Q: What does r2SCAN on r2SCAN+rVV10 geometries give for a surface O atom (bonded to 3 Zr; 2.6 Å below the adsorbate-free surface's top heavy atom) beside reacted MoO2Cl2 (split into ClMoO2 (on O and Zr) and Cl (on Zr)) on clean (001) face of ZrO2 in the monoclinic phase (surface coverage 0.93 nm⁻²) (remark: the surface is metastable, as it has a lower form; other products may be lower)?
A: The Bader charge on O in the ground state is -1.32 e and the final-state partial charge on O from Bader analysis, including the charge of the core hole is -0.81 e.

Task: estimate the r2SCAN meta-GGA result for F on O's site next to Zr on La's site in hexagonal La2O3 [P-3m1] (charge +2, on the O site with 6 La at 2.73 Å).
Answer: q_Bader(O) for one atom 2.0 Å from the defect center -1.36 e, q_Bader(O) for one atom 2.1 Å from the defect center -1.35 e, q_Bader(O) for one atom 2.5 Å from the defect center -1.42 e, q_Bader(La) for one atom 3.0 Å from the defect center 2.12 e, mean QTAIM charge q(La) of 2 atoms 3.1 Å from the centre of the defect 2.11 e and q_Bader(La) for one atom 3.2 Å from the defect center 2.10 e

Q: What does r2SCAN on r2SCAN+rVV10 geometries give for an O atom (bonded to Ru) of intact adsorbed RuO4 on clean (001) face of HfO2 in the monoclinic phase (surface coverage 0.95 nm⁻²) (remark: the surface is metastable, as it has a lower form; a bond of the surface opens; less sure, as electrons probably drifted into a level that the hole pulls down)?
A: The final-state partial charge on O from Bader analysis, including the charge of the core hole is -0.34 e and the adsorbate's uptake of Bader electrons in response to core ionisation (overstates the charge transfer) is 0.55.

Q: What does r2SCAN meta-GGA give for Ta on Hf's site next to interstitial H in HfZrO4 [Pc] (polar orthorhombic phase, Hf and Zr in alternate (001) planes, charge -2)?
A: The mean QTAIM charge q(O) of 3 atoms 3.0 Å from the centre of the defect is -1.33 e, the q_Bader(O) for one atom 3.1 Å from the defect center is -1.34 e, the q_Bader(O) for one atom 3.2 Å from the defect center is -1.34 e, the q_Bader(O) for one atom 3.5 Å from the defect center is -1.34 e, the q_Bader(O) for one atom 3.7 Å from the defect center is -1.28 e and the q_Bader(Zr) for one atom 3.8 Å from the defect center is 2.65 e.

Task: estimate the r2SCAN on r2SCAN+rVV10 geometries result for a surface O atom (bonded to H and Si, and to Ga of the adsorbate; donating an H bond to O; 0.1 Å below the adsorbate-free surface's top heavy atom) beside the adsorbed product of the step O-GaEt2* + O3 → O-GaEt(OOOEt)* (earlier: GaEt3 binds at O-H and loses Et as C2H6) on α-cristobalite SiO2(101) with 4.9 Q³ silanols/nm² (surface coverage 0.61 nm⁻²) (remark: the product may have lower forms).
Answer: Bader charge on O in the ground state -1.46 e and final-state partial charge on O from Bader analysis, including the charge of the core hole -1.04 e

Q: What does r2SCAN meta-GGA give for Bi_Y in cubic yttrium sesquioxide (charge state -2, at the Y site coordinated by 6 O at 2.25–2.33 Å)?
A: The q_Bader(O) for one atom 2.2 Å from the defect center is -1.40 e, the q_Bader(O) for one atom 2.3 Å from the defect center is -1.40 e, the q_Bader(O) for one atom 2.5 Å from the defect center is -1.42 e, the q_Bader(O) for one atom 2.7 Å from the defect center is -1.44 e, the q_Bader(O) for one atom 3.1 Å from the defect center is -1.44 e and the q_Bader(O) for one atom 3.4 Å from the defect center is -1.43 e.

Q: What does r2SCAN meta-GGA give for the (Y_Al + H_i) complex in alpha-aluminum(III) oxide (in the q = +1 charge state)?
A: The q_Bader(O) for one atom 3.5 Å from the defect center is -1.67 e, the q_Bader(Al) for one atom 3.9 Å from the defect center is 2.51 e, the q_Bader(O) for one atom 4.0 Å from the defect center is -1.68 e and the q_Bader(O) for one atom 4.3 Å from the defect center is -1.67 e.

Task: estimate the r2SCAN on r2SCAN+rVV10 geometries result for an O atom (in C12H9Co2O6; bonded to C, and to Si of the surface; O-C 1.23 Å, O-surface Si 1.74 Å) of reacted dicobalt hexacarbonyl tert-butylacetylene (split into C12H9Co2O6 (on N and Si) and H (on N)) on pristine β-Si3N4(0001) (surface coverage 0.67 nm⁻²) (remark: the surface is metastable, as it has a lower form; other products may be lower).
Answer: Bader charge on O in the ground state -1.38 e, final-state partial charge on O from Bader analysis, including the charge of the core hole -0.85 e and adsorbate's uptake of Bader electrons in response to core ionisation (overstates the charge transfer) 0.23

Q: What does r2SCAN on r2SCAN+rVV10 geometries give for an O atom (in C3H9O3Sn; bonded to C and Sn; one of 2 alike) of the adsorbed product of the step O-H* + Sn(OMe)4 → O-Sn(OMe)3* + MeOH on (0001)-oriented wurtzite-phase ZnO, surface-hydroxylated to 5.6 bridging OH groups/nm² (surface coverage 0.92 nm⁻²) (remark: the slab has an unscreened polarization field; the product may have lower forms)?
A: The Bader charge on O in the ground state is -1.21 e, the final-state partial charge on O from Bader analysis, including the charge of the core hole is -0.72 e, the adsorbate's uptake of Bader electrons in response to core ionisation (overstates the charge transfer) is 0.22 and the CLS_max − CLS_min for O 1s over like atoms (initial state) is 0.19 eV.

Q: What does r2SCAN meta-GGA give for the (Be_Ga + C_O) complex in monoclinic gallium sesquioxide (+1 charge state, on the oxygen site coordinated by 3 Ga at 1.84 to 1.94 Å and the gallium site coordinated by 4 O at 1.84 to 1.87 Å)?
A: The q_Bader(O) for one atom 1.9 Å from the defect center is -1.22 e, the mean QTAIM charge q(O) of 2 atoms 2.3 Å from the centre of the defect is -1.44 e, the q_Bader(Ga) for one atom 2.3 Å from the defect center is 1.67 e, the q_Bader(O) for one atom 2.8 Å from the defect center is -1.30 e, the q_Bader(O) for one atom 2.9 Å from the defect center is -1.28 e and the q_Bader(Ga) for one atom 2.9 Å from the defect center is 1.93 e.